First-principles data

compound  case  functional  remark  result
B_i close to the Si(001)–Si₄O₅N₂ boundary  0.5 Å into the amorphous Si4O5N2 from interface 2, bonded to 1 O + 2 Si at charge +1, bonded to 1 N + 1 O + 1 Si at charge -1, Fermi level at the VBM of Si, against α-rhombohedral B  HISS  one site in one model; its depth differs with its charge; not checked against measurements  ΔHf (q = +1) 1.16 eV
atomic Ni adsorbed on Ni/Si-terminated NiSi(010) (axes b < a < c)  -  optB88-vdW//rev-vdW-DF2  the same calculation in rev-vdW-DF2 missed its lab check  formation energy with solid elemental Ni as reference -0.39 eV
CHCCHCC on Al-terminated NiAl(100)  -  RPBE//rev-vdW-DF2  the same calculation in rev-vdW-DF2 missed its lab check  ΔEf [CH₄(g)/H₂(g) reference] 7.30 eV
one N atom replacing one O atom in amorphous Ga-Zn oxide (Ga:Zn atomic ratio 1:1)  in place of an O atom that was bonded to Ga at 1.85 and 1.89 Å and Zn at 1.97 Å, Fermi level at the bottom of the conduction band, with 1/2 N₂ and 1/2 O₂ as references  DFT-HSE06  a learned potential made the glass; not checked against measurements, and a related check on crystals missed; one site in one model; includes a lasting rearrangement of the glass  charged-state formation energy (q = -1) 3.03 eV
interstitial F in amorphous In2O3  at a site where it rests at charge -1 as a fluoride ion, with F bonded to In at 2.29 Å, In at 2.29 Å, In at 2.56 Å, Fermi level at the conduction band minimum, against ½F2  HISS  a learned potential made the glass; not checked against measurements; one site in one model  charged-state formation energy (q = -1) -3.70 eV
CH2 adsorbed on Mo(110) precovered with 6.2 Br per nm²  1.12 nm² cell  r2SCAN+rVV10//rev-vdW-DF2  the same calculation in rev-vdW-DF2 missed its lab check on clean surfaces  ΔEf [CH₄(g)/H₂(g) reference] 0.37 eV; adsorption energy relative to that on the clean surface (positive = destabilized) 0.18 eV
SiH₂Cl adsorbed on Si-terminated MnP-type RhSi(011) (axes b < a < c) precovered with 8.8 Cl per nm²  1.58 nm² surface supercell  optB88-vdW//rev-vdW-DF2  the same calculation in rev-vdW-DF2 missed its lab check on clean surfaces; the layer rearranges into a higher form than its reference, and a lower one may exist; an adsorbed state may be short-lived  formation energy taking SiH₄(g), HCl(g) and H₂(g) as reference states -1.37 eV; adsorption energy relative to that on the clean surface (positive = destabilized) 0.72 eV
a Si vacancy near the interface of HfO2/SiO2 on Si(110)  2.7 Å into the Si from interface 4, the lower (110) face of Si against SiO2, at a site bonded to 4 Si, Fermi level at the VBM of Si, against Si  DFT-HSE06  one site in one model; a nearby site is lower; a lower state of another sort isn't counted; not converged with the cell's size; not checked against measurements  ΔHf (q = +2) 2.85 eV; ΔHf (q = +1) 2.84 eV
AlCpI adsorbed on Al-terminated Ni2Al3(10-11)  -  rev-vdW-DF2  this method missed its lab check  energy of formation from Al(s), CH₄(g), HI(g) and H₂(g) 3.02 eV
interstitial hydrogen close to the interface of o-Hf₀.₅Zr₀.₅O₂(100) with amorphous SiO₂  6.2 Å into the orthorhombic Hf0.5Zr0.5O2 from interface 2, bonded to 1 O at charge +1, bonded to 1 Hf + 1 Zr at charge -1, Fermi level at the VBM of orthorhombic Hf0.5Zr0.5O2, against H2 molecules  DFT-HSE06  one site in one model; its depth differs with its charge; not checked against measurements  ΔHf (q = +1) -2.78 eV
a-In-Ga-O (In:Ga = 1:5) containing an Cl_i defect  at a site where it rests at charge -1 as a chloride ion, with Cl bonded to Ga at 2.51 Å, Fermi level at the conduction band minimum, against ½Cl2  HISS  a learned potential made the glass; not checked against measurements; one site in one model  charged-state formation energy (q = -1) -2.05 eV
near-interface Si vacancy in a pseudomorphic Si₀.₅Ge₀.₅/Si(001) heterostructure  4.8 Å into the Si from interface 1, at a site bonded to 4 Si, Fermi level at the VBM of Si0.5Ge0.5, against Si  HISS  one site in one model; not checked against measurements  ΔHf (q = +1) 4.91 eV; ΔHf (q = 0) 4.87 eV; ΔHf (q = -1) 5.23 eV; ΔHf (q = -2) 5.85 eV